Sn2PtSe4S2 (C2/m); evGW0@r²SCAN; calculated band gap: 1.46 eV